Computed values

| Formula | Symmetry | Method | Formation energy [eV/atom] |
|---|---|---|---|
| Ba2SbZnN | No. 123 | SevenNet-l3i5 (machine-learned potential) | -0.34 |